Simulation summary

With RPBE//r2SCAN+rVV10, we obtain for the etch step (*O)3Ti(OH) + HF(g) + H2O(g) → (*O)3TiF + H2O(g) + H2O(g) (HF replacing OH, with H2O as the proton's relay; Ti in place of the reacting Si atom) on α-cristobalite SiO2(101) with 4.9 single silanols per nm² (1.63 nm² cell) (remark: r2SCAN+rVV10 missed its lab check on barriers; a barrierless path may exist; a higher saddle may lie on the way; the saddle covers only a later part of the step; the saddle covers only part of the step) a reverse barrier (from the adsorbed products) of 0.34 eV. With r2SCAN+rVV10, we obtain for an inhibitor layer of 2,2,6,6-tetramethyl-3,5-heptanedione (enol) (bound by Hthd + OH* → C11H19O2* + H2O) on amorphous HfO2 with 6.7 OH per 100 Å² of surface (1.19 nm² cell, 0.8 molecules per nm²) (remark: one patch of a glass that a learned potential made) a mean length of the O-Hf bonds to the surface of 2.18 Å, a mean Bader charge of a molecule's largest adsorbed fragment of -0.72 e and a change in the cell's dipole moment from the uninhibited surface (positive if its positive end points outward) of 0.54 e Å. Calculations on a two-atom system of uncharged He and Au in free space (lowest electronic state found, positive if the Au end is positive) with scalar-relativistic r2SCAN yield a dipole moment (0.35 Å apart) of -0.61 D, a dipole moment (0.4 Å apart) of -0.59 D, a dipole moment (0.45 Å apart) of -0.55 D, a dipole moment (0.5 Å apart) of -0.51 D, a dipole moment (0.6 Å apart) of -0.57 D and a dipole moment (0.7 Å apart) of -0.82 D. With PBE0-D3(BJ), we obtain for gaseous InBr3(NHMe2) a dipole moment of 6.02 D, a HOMO energy of -8.03 eV, a calculated HOMO-LUMO gap of 6.19 eV, a zero-point energy of 257.9 kJ/mol, a standard entropy at 298 K of 474 J/(mol K) and a harmonic wavenumber of the strongest infrared band of 265 cm-1. Calculations on gaseous Ga2(NEt2)2H4 (from the crystal with space group P21/c, 2 formula units per primitive cell, hypothetical packing copied from the Al analogue) with rev-vdW-DF2 yield a dipole moment of 0.00 D and a mean Ga-N bond length of 2.035 Å. Calculations on Mg-doped monoclinic HfO2 (P21/c) with Mg on 3.12% of cation sites and charge-compensating vacancies on 1.56% of O sites (clamped to the polar phase's (001) plane at -3% biaxial strain, in its own lowest orientation, one quasi-random Hf31MgO63 cell) with DFT-PBEsol (remark: not checked against measurements) yield a shortest edge of the pseudocubic cell of 4.865 Å, a middle edge of the pseudocubic cell of 5.064 Å and a longest edge of the pseudocubic cell of 5.391 Å. With scalar-relativistic r2SCAN, we obtain for a two-atom system of uncharged Mg and Sn in free space (lowest electronic state found, positive if the Sn end is positive) a dipole moment (1.1 Å apart) of -0.96 D, a dipole moment (1.2 Å apart) of -1.19 D, a dipole moment (1.3 Å apart) of -1.41 D, a dipole moment (1.4 Å apart) of -0.55 D, a dipole moment (1.5 Å apart) of -0.80 D and a dipole moment (1.6 Å apart) of -1.09 D. With PBE0-D3(BJ), we obtain for gaseous Cu(nacnac)(C2H4) (nacnac: N,N'-dimethyl-2,4-pentanediiminato) a dipole moment of 0.20 D, a HOMO energy of -5.12 eV, a calculated HOMO-LUMO gap of 4.92 eV, a zero-point energy of 651.9 kJ/mol, a standard entropy at 298 K of 491 J/(mol K) and a harmonic wavenumber of the strongest infrared band of 1544 cm-1. With ωB97X-D3(BJ), we obtain for gaseous Bi(NMe2)2 (name: bis(dimethylamido)bismuth) a zero-point energy of 4.443 eV. With r2SCAN ΔSCF, we obtain for an In atom (with a share of the trapped electrons; neighbours O at 2.09, 2.23, 2.31 and 2.42 Å; nearest metal Zn at 2.79 Å; 1.69 Å from the defect) at an O vacancy holding one H (charge -1; as H on metal; the missing O was bonded to 2 In and 1 Zn; nearest metals Zn at 1.7 Å, In at 1.7 Å, In at 2.3 Å, Zn at 3.2 Å and In at 3.3 Å) in low-density a-InGaZnO4 model with ρ = 5.53 g·cm⁻³ (remark: not checked against measurements; a learned potential made the glass; metals trap two of the electrons, and in HSE06 such forms are almost never as stable as charge +1; without the cell's charged background, about 0.2 eV higher per unit of positive charge) a core-level In 3d binding-energy shift (relative to its element's mean in the defect-free film) of -0.54 eV. Calculations on cyclo[CCCH2CH2CCCH2CH]* on Rh(211) with rev-vdW-DF2 (remark: this method missed its lab check) yield a formation energy (against CH4(g) and H2(g)) of 7.06 eV. Calculations on one CO molecule in glassy phosphosilicate network of composition Si32P4O74 with 0.125 P atoms per Si (at one cell's bottleneck, in a ring of 9 Si, 1 P and 10 O atoms, centred 2.13 Å from the nearest atom of the undisturbed glass, closest contact C to O 2.47 Å) with transition-state theory on r2SCAN+rVV10 (remark: not checked against measurements; the glass is a bond-switching model; uncertain by an order of magnitude or more; a real film may be far more permeable) yield a log10 of the permeability in mol/(m s Pa) (that cell's, dilute gas, 25 °C) of -28.0, a log10 of the permeability in mol/(m s Pa) (that cell's, dilute gas, 200 °C) of -23.4, a log10 of the permeability in mol/(m s Pa) (that cell's, dilute gas, 400 °C) of -21.0 and a log10 of the permeability in mol/(m s Pa) (that cell's, dilute gas, 900 °C) of -18.5. Calculations on the reaction CH2C(O)CHCCHC* → CHC(O)CHCCHC* + H* on Ru(0001) with optB88-vdW//rev-vdW-DF2 (remark: the same calculation in rev-vdW-DF2 missed its lab check) yield an activation barrier from the adsorbed reactant of 0.91 eV. Calculations on solid Cu4(C9H18N3)2(hmds)2 (C9H18N3 has SMILES CCN(CC)C(=[N-])N1CCCC1) (molecular crystal, space group P-1, 1 formula unit per primitive cell) with PBE0-D4//rev-vdW-DF2 (remark: the same calculation in rev-vdW-DF2 missed its lab check on differences between like compounds) yield a static sublimation energy (no vibrations) of 195.2 kJ/mol, a sublimation enthalpy at 298 K (estimated as the static energy minus 2RT) of 190.3 kJ/mol and a D4 dispersion part of the static sublimation energy of 222.5 kJ/mol. Calculations on interstitial W in wurtzite GaN (P63mc) (net spin 2 μB at charge +2 and 1 μB at charge +1, in a metastable form at charge +1) with DD-r2SCAN (remark: such values missed their lab check) yield a relaxation energy (charge +2, from the geometry of charge +1) of 0.60 eV, a Huang Rhys factor (charge +2, from the geometry of charge +1) of 18, an effective phonon energy (charge +2, along the +2/+1 configuration coordinate) of 28 meV, a relaxation energy (charge +1, from the geometry of charge +2) of 0.55 eV, a Huang Rhys factor (charge +1, from the geometry of charge +2) of 17 and an effective phonon energy (charge +1, along the +2/+1 configuration coordinate) of 27 meV. Calculations on a lone W adatom at a step of Ag(100) whose edge runs along a close-packed row with transition-state theory on r2SCAN+rVV10 (remark: this method missed its lab check on barriers; the adatom is metastable, as it's lower once it enters or rearranges the surface) yield a rate per path of hopping along the step's foot (25 °C) of 270000 s⁻¹, a rate per path of hopping along the step's foot (100 °C) of 6.6e+06 s⁻¹, a rate per path of hopping along the step's foot (250 °C) of 2.5e+08 s⁻¹ and a rate per path of hopping along the step's foot (400 °C) of 1.9e+09 s⁻¹. With PBE0-D3(BJ)//ωB97X-D3(BJ), we obtain for the gas-phase ion-pair formation e⁻ + CS2 → CS⁺ + S⁻ + e⁻ (remark: not checked against measurements) a thermochemical threshold energy at 0 K of 14.15 eV. Calculations on an O atom (bonded to 1 In, 1 Ga and 2 Zn; 2.78 Å from the defect) at an O vacancy holding one H (charge -1; as H on metal; the missing O was bonded to 3 Ga; nearest metals Ga at 1.4 Å, Zn at 2.0 Å, Ga at 2.3 Å, Zn at 3.0 Å and Ga at 3.2 Å) in amorphous phase of In-Ga-Zn-O with 1:2:1 cation stoichiometry with DFT-r2SCAN (remark: such values missed their lab check; a learned potential made the glass; metals trap two of the electrons, and in HSE06 such forms are almost never as stable as charge +1) yield a quadrupole coupling C_Q of ¹⁷O of -3.19 MHz and a field-gradient asymmetry η of 0.26. Calculations on a two-atom system of uncharged H and N in free space (lowest electronic state found, head-on collision, by centre-of-mass energy) with scalar-relativistic MP2 (remark: not checked against measurements) yield a distance of closest approach (at 1000 eV) of 0.0700 Å. Calculations on the gas-phase reaction [SiMe2]2 → 2 SiMe2 with r2SCAN-D4//PBE0-D3(BJ) (remark: not checked against measurements) yield a dissociation enthalpy at 298 K of 257.0 kJ/mol. Calculations on the reaction MoF6 → MoF5* + F* at a full inhibitor layer of 3-hexyne (bound by hexyne → C6H9* + ½ H2; 3.4 per nm²), less one molecule per cell, on pristine W(110) (1.48 nm² cell) with optB88-vdW//r2SCAN+rVV10 (remark: not checked against measurements) yield a reaction energy (from the separated reactants to the adsorbed products) of -4.12 eV. Calculations on a surface Ti atom (bonded to 5 N, and to F of the adsorbate; 0.1 Å below the adsorbate-free surface's top heavy atom; one of 2 alike) beside reacted octafluorocyclobutane (split into C4F6 (on Ti) and 2 × F (on Ti)) on pristine TiN(100) (coverage 0.86 per nm²) with PBEsol ΔSCF on r2SCAN+rVV10 geometries (remark: its lab check passed, but had no case like this; its calibration, in a metal, may not carry over; other products may be lower) yield a core-level Ti 2p3/2 binding energy (from the Fermi level, calibrated to one measured line) of 454.86 eV. Calculations on the reaction of SiF(NH2)2(NHSiH3) with H3PO4 in aqueous solution to form SiH3(NH2) and SiF(NH2)2(OP(O)(OH)2) (undissociated molecules at 1 mol/L in pure water, no explicit solvent) with r2SCAN-D4/SMD//B3LYP-D4 (remark: checked against only a few measurements) yield a Gibbs energy of reaction at 25 °C of -47.0 kJ/mol. Calculations on an In atom (bonded to 5 O; 3.51 Å from the defect) at an O vacancy holding one H (charge +1; as H on metal; the missing O was bonded to 1 In and 3 Zn; nearest metals Zn at 1.7 Å, In at 2.2 Å, Zn at 2.4 Å, Zn at 2.5 Å and In at 3.3 Å) in a-InZnO (In:Zn = 1:1) with DFT-r2SCAN (remark: not checked against measurements; a learned potential made the glass; without the cell's charged background, about 0.2 eV higher per unit of positive charge; with the core hole its sign may differ) yield an initial-state In 1s binding-energy shift (relative to its element's mean in the defect-free film) of 0.25 eV and an initial-state In 1s binding-energy shift (relative to the same atom without the defect) of -0.06 eV. With a collision-limit estimate on ωB97M-V//PBE0-D3(BJ) with Lindemann falloff, we obtain for the gas-phase reaction CHCCHCHCCH → CHCCHCHCC + H (remark: not checked against measurements) a log10 of an upper bound on the rate constant in s⁻¹ (300 °C, in 100 Pa of N2) of -30.6. Calculations on one Se atom on free-standing monolayer h-BN with a single B vacancy with transition-state theory on HSE06-D3(BJ) on r2SCAN+rVV10 geometries (remark: not checked against measurements; only between two bound sites, not for getting free; leaving the opening costs more; rough, by a factor of ten or more; no tunnelling) yield a log10 of the rate of crossing the barrier through the sheet in s⁻¹ (from where it lands, 25 °C) of -44.7 and a log10 of the rate of crossing the barrier through the sheet in s⁻¹ (from where it lands, 400 °C) of -12.7. Calculations on an O atom (neighbours Zn at 1.92 Å (which has 4 O), Zn at 2.02 Å (4 O), Zn at 2.04 Å (4 O), In at 2.16 Å (5 O); 2.46 Å from the defect) at interstitial H (charge 0; as H on metal; nearest metals Zn at 1.8 Å, Zn at 1.8 Å, Zn at 2.4 Å, Zn at 3.0 Å and Zn at 3.1 Å) in a-InZnO (In:Zn = 1:3) with DFT-r2SCAN (remark: a learned potential made the glass; the structure isn't a minimum in HSE06; this form is never the stable one in HSE06) yield an isotropic ¹⁷O hyperfine coupling of -23.7 MHz, a principal ¹⁷O hyperfine value (smallest in size) of -6.3 MHz, a principal ¹⁷O hyperfine value (middle in size) of -6.5 MHz and a principal ¹⁷O hyperfine value (largest in size) of -58.3 MHz. With DFT-PBEsol, we obtain for La-W co-doped Pbcn HfO2 (6.25 cat.% La, 3.12 cat.% W) (stress-free, one quasi-random Hf29La2WO64 cell) (remark: not checked against measurements) a shortest edge of the pseudocubic cell of 4.976 Å, a middle edge of the pseudocubic cell of 5.189 Å and a longest edge of the pseudocubic cell of 5.661 Å. Calculations on MoI* + * → Mo* + I* on Si-terminated tetragonal MoSi2(112), with * a surface site with optB88-vdW//rev-vdW-DF2 (remark: the same calculation in rev-vdW-DF2 missed its lab check) yield an activation barrier from the adsorbed reactant of 0.79 eV. Calculations on an In atom (bonded to 5 O at 2.01 to 2.30 Å) in amorphous In-Ga-Zn oxide (In:Ga:Zn = 10:1:1) (defect-free, quenched sample 3) with HSE06 on r2SCAN geometries (remark: such values missed their lab check, which had only other elements; a learned potential made the glass) yield a quadrupole coupling C_Q of ¹¹⁵In of -356 MHz. Calculations on the (V_O + V_O) complex in ordered Hf0.5Zr0.5O2 (Pc) (polar orthorhombic phase, Hf and Zr in alternate (001) planes, charge -1, spin 1/2, on the O site with 2 Hf and 2 Zr at a mean 2.19 Å and the O site with 2 Hf and 2 Zr at a mean 2.19 Å, about C1 symmetry, nucleus: Zr with 5 O at 2.12 to 2.28 Å, with the most spin) with DFT-HSE06 (remark: not checked against measurements; this charge is never the stable one) yield a quadrupole coupling eQVzz/h of ⁹¹Zr of -25.0 MHz and a field-gradient asymmetry η of 0.67. With DFT-HSE06, we obtain for As substituting for N in free-standing single-layer h-BN a most stable charge with Fermi level in mid gap of 0.00 e and an only stable charge of 0.00 e.